Simulation summary

formula  symmetry  system  theory  magnetic moment per atom [μ_B/atom]
FeNi₃  -  (111) film, thickness ≈ 8 Å, Co substituted for the outermost Ni  PBE  1.6
Ni₂PtFe  Pmmm  (1 1 0) surface, 8.3 Å slab  vdW-DF-cx  1.1
Ni₂Fe  P2/m  (0 0 1) surface, 18.1 Å slab  r2SCAN  1.4
FeCo5  P-6m2  (11-20) surface, 7.4 Å film  r2SCAN  2.0